DFT results

Task: estimate the LDA result for cubic Ti2C.
Answer: V/N 13 Å^3/atom